Relaxed structures from a DFT study of NH2 adsorbed on fluorinated MgO(111), with 13.1 bridging F per nm²

They can include metastable forms and reference structures, such as a clean host or a free molecule. Learned potentials proposed many of the starting structures, and made any amorphous part.

A slab (F24H2Mg36NO24, net moment 1 μB), relaxed in r2SCAN+rVV10 with the first 24 atoms held:
87
Lattice="10.2758 0 0 -5.1379 8.8991 0 0 0 24" pbc="T T F"
F 3.424 0.003 5
F 8.561 0.003 5
F 0.855 1.486 5
F 5.992 1.486 5
F -1.715 2.969 5
F 3.424 2.969 5
F 0.855 4.452 5
F 5.992 4.452 5
F -1.714 5.936 5
F 3.424 5.936 5
F -4.283 7.419 5
F 0.855 7.419 5
Mg -0.002 0.003 5.961
Mg 5.136 0.003 5.961
Mg 2.567 1.486 5.961
Mg 7.705 1.486 5.961
Mg -0.002 2.969 5.961
Mg 5.136 2.969 5.961
Mg -2.571 4.452 5.961
Mg 2.567 4.452 5.961
Mg -0.002 5.936 5.961
Mg 5.136 5.936 5.961
Mg -2.571 7.419 5.961
Mg 2.567 7.419 5.961
O 1.71 0.003 7.178
O 6.849 0.004 7.178
O -0.858 1.486 7.179
O 4.281 1.486 7.175
O 1.71 2.969 7.178
O 6.849 2.969 7.178
O -0.858 4.452 7.178
O 4.28 4.452 7.176
O -3.428 5.936 7.175
O 1.71 5.935 7.175
O -0.858 7.419 7.176
O 4.28 7.42 7.178
Mg 3.423 0.004 8.384
Mg 8.564 0.007 8.397
Mg 0.849 1.486 8.397
Mg 5.994 1.486 8.387
Mg -1.712 2.965 8.397
Mg 3.423 2.968 8.385
Mg 0.854 4.451 8.387
Mg 5.993 4.453 8.384
Mg -1.715 5.935 8.385
Mg 3.422 5.936 8.385
Mg -4.284 7.42 8.387
Mg 0.856 7.418 8.385
O -0.002 0.003 9.609
O 5.135 0.002 9.598
O 2.573 1.486 9.594
O 7.705 1.486 9.609
O -0.002 2.969 9.61
O 5.135 2.97 9.598
O -2.574 4.457 9.594
O 2.568 4.452 9.598
O -0.002 5.936 9.598
O 5.136 5.935 9.598
O -2.57 7.419 9.598
O 2.564 7.414 9.594
Mg 1.714 -0.001 10.807
Mg 6.844 0.002 10.809
Mg 4.278 1.486 10.81
Mg 1.714 2.973 10.809
Mg 6.844 2.97 10.808
Mg -0.857 4.457 10.81
Mg 4.279 4.452 10.809
Mg -3.426 5.934 10.811
Mg 1.712 5.937 10.811
Mg -0.858 7.419 10.809
Mg 4.281 7.415 10.81
Mg -0.858 1.486 10.888
F 3.426 0.001 11.777
F 0.894 1.485 11.77
F 5.988 1.486 11.779
F 3.427 2.971 11.777
F 8.54 3.002 11.769
F 0.857 4.456 11.778
F 5.989 4.454 11.777
F -1.715 5.94 11.777
F 3.424 5.932 11.777
F -4.281 7.416 11.778
F 0.851 7.417 11.777
F 3.404 8.87 11.769
N -0.842 1.487 14.184
H -0.065 1.241 14.808
H 8.669 1.704 14.833

A slab (F24H2Mg36NO24, net moment 1 μB), relaxed in r2SCAN+rVV10 with the first 24 atoms held:
87
Lattice="10.2758 0 0 -5.1379 8.8991 0 0 0 24" pbc="T T F"
F 3.424 0.003 5
F 8.561 0.003 5
F 0.855 1.486 5
F 5.992 1.486 5
F -1.715 2.969 5
F 3.424 2.969 5
F 0.855 4.452 5
F 5.992 4.452 5
F -1.714 5.936 5
F 3.424 5.936 5
F -4.283 7.419 5
F 0.855 7.419 5
Mg -0.002 0.003 5.961
Mg 5.136 0.003 5.961
Mg 2.567 1.486 5.961
Mg 7.705 1.486 5.961
Mg -0.002 2.969 5.961
Mg 5.136 2.969 5.961
Mg -2.571 4.452 5.961
Mg 2.567 4.452 5.961
Mg -0.002 5.936 5.961
Mg 5.136 5.936 5.961
Mg -2.571 7.419 5.961
Mg 2.567 7.419 5.961
O 1.711 0.003 7.176
O 6.849 0.003 7.177
O -0.858 1.486 7.176
O 4.279 1.486 7.176
O 1.711 2.97 7.178
O 6.849 2.969 7.176
O -0.858 4.453 7.177
O 4.279 4.452 7.177
O -3.427 5.936 7.176
O 1.711 5.935 7.178
O -0.858 7.419 7.177
O 4.279 7.419 7.177
Mg 3.424 0.003 8.387
Mg 8.561 0.003 8.386
Mg 0.854 1.487 8.388
Mg 5.992 1.486 8.386
Mg -1.714 2.97 8.388
Mg 3.423 2.97 8.389
Mg 0.855 4.454 8.394
Mg 5.992 4.453 8.387
Mg -1.714 5.935 8.389
Mg 3.421 5.935 8.391
Mg -4.283 7.418 8.386
Mg 0.855 7.416 8.391
O -0.002 0.003 9.598
O 5.135 0.005 9.597
O 2.567 1.486 9.6
O 7.705 1.486 9.598
O -0.004 2.966 9.598
O 5.137 2.969 9.599
O -2.571 4.452 9.6
O 2.569 4.453 9.604
O -0.002 5.937 9.604
O 5.138 5.936 9.597
O -2.572 7.42 9.599
O 2.567 7.419 9.603
Mg 1.711 0.002 10.813
Mg 6.85 0.007 10.804
Mg -0.858 1.487 10.815
Mg 4.28 1.485 10.813
Mg 1.711 2.967 10.819
Mg 6.848 2.97 10.813
Mg -0.86 4.452 10.819
Mg 4.28 4.451 10.813
Mg 1.709 5.933 10.846
Mg 6.848 5.936 10.813
Mg -0.86 7.419 10.813
Mg 4.282 7.422 10.805
F 3.424 0.003 11.777
F 8.56 0 11.779
F 0.853 1.481 11.776
F 5.994 1.485 11.777
F 3.428 2.967 11.776
F 8.557 2.966 11.776
F 0.847 4.439 11.767
F 5.992 4.453 11.777
F -1.719 5.938 11.776
F 3.443 5.942 11.775
F 0.85 7.439 11.775
F 5.99 7.419 11.777
N 1.917 6.291 14.255
H 2.923 6.421 14.414
H 1.536 7.233 14.398

A slab (F24H2Mg36NO24, net moment 1 μB), relaxed in r2SCAN+rVV10 with the first 24 atoms held:
87
Lattice="10.2758 0 0 -5.1379 8.8991 0 0 0 24" pbc="T T F"
F 3.424 0.003 5
F 8.561 0.003 5
F 0.855 1.486 5
F 5.992 1.486 5
F -1.715 2.969 5
F 3.424 2.969 5
F 0.855 4.452 5
F 5.992 4.452 5
F -1.714 5.936 5
F 3.424 5.936 5
F -4.283 7.419 5
F 0.855 7.419 5
Mg -0.002 0.003 5.961
Mg 5.136 0.003 5.961
Mg 2.567 1.486 5.961
Mg 7.705 1.486 5.961
Mg -0.002 2.969 5.961
Mg 5.136 2.969 5.961
Mg -2.571 4.452 5.961
Mg 2.567 4.452 5.961
Mg -0.002 5.936 5.961
Mg 5.136 5.936 5.961
Mg -2.571 7.419 5.961
Mg 2.567 7.419 5.961
O 1.711 0.003 7.176
O 6.849 0.003 7.177
O -0.858 1.486 7.176
O 4.279 1.486 7.176
O 1.711 2.969 7.177
O 6.849 2.969 7.176
O -0.858 4.453 7.177
O 4.279 4.452 7.178
O -3.427 5.936 7.176
O 1.711 5.936 7.178
O -0.858 7.419 7.177
O 4.279 7.419 7.178
Mg 3.424 0.004 8.386
Mg 8.561 0.002 8.389
Mg 0.854 1.486 8.387
Mg 5.992 1.486 8.387
Mg -1.714 2.968 8.386
Mg 3.423 2.97 8.389
Mg 0.856 4.455 8.391
Mg 5.991 4.453 8.388
Mg -1.715 5.936 8.385
Mg 3.422 5.936 8.394
Mg 0.857 7.417 8.391
Mg 5.991 7.418 8.388
O -0.001 0.003 9.6
O 5.135 0.005 9.596
O 2.567 1.485 9.599
O 7.705 1.487 9.599
O -0.003 2.968 9.597
O 5.137 2.969 9.6
O -2.57 4.453 9.599
O 2.566 4.451 9.604
O -0.002 5.935 9.603
O 5.139 5.936 9.598
O -2.57 7.418 9.598
O 2.566 7.42 9.604
Mg 1.711 0.004 10.813
Mg 6.85 0.004 10.813
Mg -0.858 1.487 10.813
Mg 4.28 1.485 10.813
Mg 1.712 2.968 10.812
Mg 6.849 2.968 10.813
Mg -0.862 4.452 10.805
Mg 4.281 4.451 10.819
Mg -3.428 5.936 10.815
Mg 1.713 5.936 10.847
Mg -0.862 7.42 10.804
Mg 4.281 7.42 10.819
F 3.424 0.001 11.776
F 8.561 0.008 11.775
F 0.854 1.486 11.777
F 5.992 1.486 11.776
F -1.714 2.971 11.777
F 3.423 2.964 11.776
F 0.84 4.438 11.776
F 5.998 4.45 11.776
F -1.711 5.936 11.78
F 3.439 5.935 11.767
F -4.278 7.421 11.776
F 0.839 7.434 11.774
N 1.307 5.95 14.257
H 0.7 5.136 14.407
H 0.678 6.743 14.423
